We ran LDA on V₃Mn₄Si (space group Pmmm) and found that its density of states within about 0.2 eV of the Fermi energy is 0.732 states/eV per atom, its DOS spin polarization near E_F is -58.05 % and its maximum spin magnetic moment on a single atom is 0.660 Bohr magnetons.

When V₂N (space group I4₁/amd) is calculated with optB88-vdW, the density of states within about 0.2 eV of the Fermi energy is 0.918 states/eV per atom.

When TaAsTe (space group P4/nmm) is calculated with HSE06, the density of states within about 0.2 eV of the Fermi energy is 0.428 states/eV per atom.

When A15 Ta₃Sb is calculated with LDA (remark: doubtful: the average over energy may be far from the value at the Fermi level itself, and can even change the other way), the density of states within about 0.2 eV of the Fermi energy is 0.386 states/eV per atom.

We ran LDA on CaPtPdGe₂ (space group I4̄m2) (in the CaCoPdGe₂ lattice) and found that its density of states within about 0.2 eV of the Fermi energy is 0.553 states/eV per atom.

When W2RuPt (space group Pmmm) is calculated with LAK, the density of states within about 0.2 eV of the Fermi energy is 0.470 states/eV per atom and the mean Fermi speed is 5.741 10⁵ m/s.

We ran PBEsol on Sn4GeSi3 (space group Cm) and found that its density of states within about 0.2 eV of the Fermi energy is 0.061 states/eV per atom.

We ran HSE06 on CaLaIr₄As₄ (space group P4/mmm) (under biaxial strain of +4.5% in the (001) plane) (remark: doubtful) and found that its density of states within about 0.2 eV of the Fermi energy is 0.431 states/eV per atom.

We ran SCAN on Ti₂Pd₃NiGe₃ (space group Amm2) and found that its density of states within about 0.2 eV of the Fermi energy is 0.863 states/eV per atom.

We ran WC on ScInTe₂ (space group P3̄m1) and found that its density of states within about 0.2 eV of the Fermi energy is 0.160 states/eV per atom, its mean Fermi speed is 5.450 10⁵ m/s, its shear modulus (VRH average) is 19.66 GPa, its VRH Young's modulus is 50.21 GPa, its elastic constant C11 is 60.04 GPa and its elastic constant C12 is 24.25 GPa.

We ran optB86b-vdW on Ta4RhAl (space group I422) and found that its density of states within about 0.2 eV of the Fermi energy is 0.940 states/eV per atom.

When CaNiO (space group P4₂/mmc) (in the CaNiN lattice) is calculated with r²SCAN (remark: doubtful: the average over energy may be far from the value at the Fermi level itself, and can even change the other way), the density of states within about 0.2 eV of the Fermi energy is 0.327 states/eV per atom.